First-principles data

Formula	Functional	Shortest distance to an Ta atom at the transition state of the lowest-barrier hop [Å]	Height above the topmost atom of the clean surface at the saddle point of the lowest-barrier hop [Å]	net Bader charge at the saddle point of the lowest-energy hopping path [e]	Adatom local spin magnetic moment, magnitude, by Hirshfeld analysis at the saddle of the minimum-barrier hop [μB]
a single Ge adatom on Ta(100)	r2SCAN+rVV10	2.52	1.62	-0.66	0.00